[rev-vdW-DF2] reaction IrCl(CO)3* → IrCl(CO)2* + CO* on Si-terminated IrSi(011) (axes b < a < c) precovered with 7.6 I per nm², periodic surface cell of 1.57 square nanometres (remark: this method missed its lab check on clean surfaces' barriers; no saddle was found on the path; it binds differently on the clean surface): highest energy along the proposed pathway minus the clean-surface value, both relative to the gas phase = 3.04 eV
[optB88-vdW//rev-vdW-DF2] Cl loss from SiHCl₃* to give SiHCl₂* and Cl* on the Si-terminated (112) facet of tetragonal-phase MoSi₂ already carrying 19.4 Mo adatoms per nm², periodic surface cell of 1.24 square nanometres (remark: the same calculation in rev-vdW-DF2 missed its lab check on clean surfaces' barriers; no saddle was found on the path; it binds differently on the clean surface; further bonds break past the saddle): highest energy along the proposed pathway minus the clean-surface value, both relative to the gas phase = -1.08 eV
[rev-vdW-DF2] decomposition of *Ir(CH₂CHCH₂)₃ to *Ir(CH₂CHCH₂)₂ and *CH₂CHCH₂ on CO-modified Ir(111) (CO coverage 5.6 nm⁻²), periodic surface cell of 1.61 square nanometres (remark: this method missed its lab check on clean surfaces' barriers; the barrier may be too high, as the path starts above the reactants' lowest state; no saddle was found on the path; it binds differently on the clean surface; the clean surface's value is doubtful): highest energy along the proposed pathway minus the clean-surface value, both relative to the gas phase = 0.59 eV
[rev-vdW-DF2] reaction AlH3(N(CH3)3)* → AlH3* + N(CH3)3* on Al/Ni-terminated NiAl(110) precovered with 3.2 PF3 per nm², periodic surface cell of 0.94 square nanometres (remark: this method missed its lab check on clean surfaces' barriers; no saddle was found on the path; the clean surface's value is doubtful): highest energy along the proposed pathway minus the clean-surface value, both relative to the gas phase = 0.05 eV